At the DFT-PBEsol level, BaSrTiTe₂Se₂ (P2₁) shows a largest normal-mode wavenumber at the simulation cell's Brillouin-zone center of 362.9 cm^-1. At the PET-MAD-S 1.6 (machine-learned potential) level, Sn₆Se₂Te₃S (C2) (remark: doubtful: the cells may differ in a second way, such as a distortion that only some of them made, so their differences needn't come from the stated change) shows a largest normal-mode wavenumber at the simulation cell's Brillouin-zone center of 179.7 cm^-1. According to DFT-r2SCAN, Bi₈PdRh₃ (C2/m) has a largest normal-mode wavenumber at the simulation cell's Brillouin-zone center of 125.0 cm^-1. At the DFT-HSE06 level, Lu2O2HF (R3m) shows a largest normal-mode wavenumber at the simulation cell's Brillouin-zone center of 1048 cm^-1 and an alloy formation enthalpy from the R-3m parent compounds LuOH and LuOF of 13.54 meV per atom. At the r2SCAN+D3(BJ) level, Mg₄ZrSnO₈ (P2/m) shows a largest normal-mode wavenumber at the simulation cell's Brillouin-zone center of 727.7 cm^-1 and an alloy formation enthalpy from the Pbam parent compounds Mg₂ZrO₄ and Mg₂SnO₄ of 0.630 meV per atom. At the DFT-HSE06 level, MgVO₂ (C2/m) (+2% uniaxial strain along [100]) shows a largest normal-mode wavenumber at the simulation cell's Brillouin-zone center of 567.0 cm^-1, a maximum local spin moment of 2.364 μ_B, an energy relative to the unstrained structure of 3.025 meV per atom and a stress along the uniaxial loading direction (positive for tension) of 5.023 GPa. According to DFT-HSE06, Na4ZnP2 (R-3m) has a largest normal-mode wavenumber at the simulation cell's Brillouin-zone center of 417.5 cm^-1. At the r2SCAN+D4 level, Al₂GaPO₇ (Cm) shows a largest normal-mode wavenumber at the simulation cell's Brillouin-zone center of 1186 cm^-1 and an alloy formation enthalpy from the R3m parent compounds Al₃PO₇ and Ga₃PO₇ of 2.171 meV per atom. According to DFT-r2SCAN, SrCaO₂ (P-4m2) has a largest normal-mode wavenumber at the simulation cell's Brillouin-zone center of 441.7 cm^-1 and an alloy formation enthalpy from the F-43m parent compounds CaO and SrO of 13.62 meV per atom. According to PET-OMAD-S (machine-learned potential), SrCaHg₄ (Cm) has a largest normal-mode wavenumber at the simulation cell's Brillouin-zone center of 160.2 cm^-1 and an alloy formation enthalpy from the Imma parent compounds CaHg₂ and SrHg₂ of 5.154 meV per atom. At the PET-OMat-S (machine-learned potential) level, ε-Ti₂N shows a largest normal-mode wavenumber at the simulation cell's Brillouin-zone center of 619.0 cm^-1. At the SevenNet-l3i5 (machine-learned potential) level, TaHfC (P-1) shows a largest normal-mode wavenumber at the simulation cell's Brillouin-zone center of 672.3 cm^-1. According to PET-OMat-S (machine-learned potential), Sr₂PdO₃ (Immm) has a largest normal-mode wavenumber at the simulation cell's Brillouin-zone center of 661.4 cm^-1. At the DFT-PBEsol level, stannite Ag₂ZnSiSe₄ shows a largest normal-mode wavenumber at the simulation cell's Brillouin-zone center of 400.7 cm^-1. At the DFT (LDA) level, InAl3As4 (I-42m) shows a largest normal-mode wavenumber at the simulation cell's Brillouin-zone center of 375.2 cm^-1. According to DFT-r2SCAN, TaIrCoAl (R3m) (-3% biaxial strain in the (110) plane) has a largest normal-mode wavenumber at the simulation cell's Brillouin-zone center of 353.2 cm^-1, a maximum local spin moment of 1.611 μ_B, an energy relative to the unstrained structure of 37.54 meV per atom and a direction-averaged in-plane stress σ_ip (positive for tension) of -14.72 GPa. According to MACE-MPA-0 (machine-learned potential), Nb₂Ga₃Pd₃ (C222) (remark: doubtful: it relaxed to a cell whose proportions differ from the given one's by over 8%) has a largest normal-mode wavenumber at the simulation cell's Brillouin-zone center of 189.0 cm^-1 and an alloy formation enthalpy from the I4/mmm parent compounds NbPd₃ and NbGa₃ of 27.09 meV per atom. According to DFT-PBEsol, ZnBeSe₂ (I-42d) has a largest normal-mode wavenumber at the simulation cell's Brillouin-zone center of 524.2 cm^-1. At the PET-OMat-S (machine-learned potential) level, La₂Ru₄SiGe₃N₂ (Amm2) shows a largest normal-mode wavenumber at the simulation cell's Brillouin-zone center of 848.8 cm^-1. At the PET-OMAD-S+D3(BJ) (machine-learned potential) level, Lu₂Sc₂S₄BrCl₃ (Fmm2) shows a largest normal-mode wavenumber at the simulation cell's Brillouin-zone center of 331.0 cm^-1 and an alloy formation enthalpy from the Pmm2 parent compounds LuScS₂Br₂ and LuScS₂Cl₂ of 1.504 meV per atom. At the DFT-HSE06 level, MgZnSn2As4 (I-4) shows a largest normal-mode wavenumber at the simulation cell's Brillouin-zone center of 302.9 cm^-1 and an alloy formation enthalpy from the I-42d parent compounds ZnSnAs₂ and MgSnAs₂ of 6.424 meV per atom. At the vdW-DF3-opt2 level, ZnHg₃Se₄ (Amm2) shows a largest normal-mode wavenumber at the simulation cell's Brillouin-zone center of 190.3 cm^-1 and an alloy formation enthalpy from the P42/mnm parent compounds HgSe and ZnSe of 17.32 meV per atom. At the DFT-PBEsol level, NaCl (P4₂/mnm) shows a largest normal-mode wavenumber at the simulation cell's Brillouin-zone center of 211.5 cm^-1. At the rVV10 level, In₂Sb₂Te₃SSe₂ (Pm) shows a largest normal-mode wavenumber at the simulation cell's Brillouin-zone center of 252.3 cm^-1. At the WC level, PbS (F-43m) shows a largest normal-mode wavenumber at the simulation cell's Brillouin-zone center of 224.2 cm^-1. According to DFT-r2SCAN, Ba₂SrGa₃ (P-1) has a largest normal-mode wavenumber at the simulation cell's Brillouin-zone center of 212.9 cm^-1 and an alloy formation enthalpy from the R-3m parent compounds BaGa and SrGa of 1.987 meV per atom. According to DFT-r2SCAN, Cd2Hg4Te3SSe2 (P1) has a largest normal-mode wavenumber at the simulation cell's Brillouin-zone center of 248.6 cm^-1 and an alloy formation enthalpy from the Cmc21 parent compounds CdHg₂S₂Se and CdHg₂Te₂Se of 8.072 meV per atom. At the DFT-HSE06 level, Nb₂Co₂GaBi (I-42d) shows a largest normal-mode wavenumber at the simulation cell's Brillouin-zone center of 291.8 cm^-1. According to DFT-r2SCAN, La₂C₂SO (Cm) has a largest normal-mode wavenumber at the simulation cell's Brillouin-zone center of 1897 cm^-1. At the DFT-r2SCAN level, Na₂YBiTeSe₃ (Pm) shows a largest normal-mode wavenumber at the simulation cell's Brillouin-zone center of 192.3 cm^-1 and an alloy formation enthalpy from the P2/m parent compounds Na₂YBiSe₄ and Na₂YBiTe₄ of 6.855 meV per atom. At the DFT-PBEsol level, BaTiS3 (R-3c) shows a largest normal-mode wavenumber at the simulation cell's Brillouin-zone center of 423.6 cm^-1. According to SevenNet-l3i5 (machine-learned potential), CaPbZr₂O₆ (Imm2) has a largest normal-mode wavenumber at the simulation cell's Brillouin-zone center of 742.8 cm^-1.